Simulation summary

Within PBEsol, Mg2ZnGa5 (space group Cmmm, No. 65) is found to have a volume of 17.4 Å³/atom.
Within HSE06, Mn2Co4In3Ga3 (space group I4/mmm, No. 139) (remark: doubtful) is found to have a volume of 16.2 Å³/atom.
Within HSE06, LaAu2B2C (space group I4/mmm) is found to have a volume of 14.5 Å³/atom.
NiAl4Si (space group P4/mmm) was studied in r2SCAN, where its volume equals 16.2 Å³/atom.
Hg2Zn3S2Te3 (space group R3m, No. 160) was studied in r2SCAN, where its volume equals 27.4 Å³/atom.
Within r2SCAN, Na2MgSnSe4 (space group I-4, No. 82) (at 1.5 GPa) is found to have a volume of 27.2 Å³/atom.
Ru2PtNi (space group Pmm2, No. 25) was studied in r2SCAN, where its volume equals 13.3 Å³/atom.
Within PET-MAD-S 1.6+D3(BJ) (machine-learned potential), TiSnPtS6 (space group R3, No. 146) (at 4 GPa) is found to have a volume of 18.8 Å³/atom.